| Crystal | Symmetry | System | Functional | Remark | Result | expt. |
|---|---|---|---|---|---|---|
| H6AsNO4 | I-42d | S substituting for N, 1 in 4 | r2SCAN+D3(BJ)-ATM | doubtful: the cell's symmetry or starting geometry may have kept it from a lower structure | calculated widest gap near the Fermi level 1.484 eV; calculated gap between filled and empty levels 0.612 eV | - |
| orthorhombic SiS₂ | No. 72 | - | PBEsol+SOC | - | calculated widest gap near the Fermi level 2.532 eV; calculated gap between filled and empty levels 2.532 eV | - |
| Pb7S2Se5 | C2/m | I substituting for S, 1 in 6 | rev-vdW-DF2 | - | calculated widest gap near the Fermi level 0.369 eV; calculated gap between filled and empty levels 0.000 eV | - |
| trigonal ordered In₀.₇₅Al₀.₂₅P₀.₅As₀.₅ | No. 156 | - | HSE06 | - | calculated widest gap near the Fermi level 1.171 eV; calculated gap between filled and empty levels 1.171 eV | - |
| tetragonal ordered Hg₀.₂Zn₀.₈Te | No. 119 | Vac(Zn)⁰ (site 1 of 2), cell size N_atoms = 30 | HSE06 | - | calculated widest gap near the Fermi level 1.445 eV; calculated gap between filled and empty levels 0.000 eV | - |
| monoclinic Ge₆STe₅ | No. 6 | Vac(Ge)⁰ (site 3 of 6), cell size N_atoms = 24 | HSE06 | doubtful: the k-mesh, or the interpolation on it, may be too coarse | calculated widest gap near the Fermi level 0.404 eV | - |
| cubic Ca₆Sn₂O | No. 225 | - | HSE06 | - | calculated widest gap near the Fermi level 0.666 eV; calculated gap between filled and empty levels 0.666 eV | - |
| rhombohedral KRhSe₂ | No. 160 | - | r2SCAN | - | calculated widest gap near the Fermi level 1.040 eV; calculated gap between filled and empty levels 1.040 eV | - |
| monoclinic Bi₂S₃O₁₂ | No. 15 | - | HSE06 | - | calculated widest gap near the Fermi level 6.017 eV; calculated gap between filled and empty levels 6.017 eV | - |
| trigonal In₂Al₄P₃As₃ | No. 156 | - | HISS | - | calculated widest gap near the Fermi level 1.954 eV; calculated gap between filled and empty levels 1.954 eV | - |
| stannite Cu₂ZnGeS₄ | - | P(Cu), 1 of 10 replaced | GW (G0W0 from HSE06) | - | calculated widest gap near the Fermi level 1.731 eV; calculated gap between filled and empty levels 1.731 eV | undoped Cu2ZnGeS4 (stannite, I-42m): band gap = 2.25 eV (300 K, direct) |
| orthorhombic Ga₂TaSbO₈ | No. 65 | - | GW (G0W0 from r2SCAN) | - | calculated widest gap near the Fermi level 3.593 eV; calculated gap between filled and empty levels 3.593 eV | - |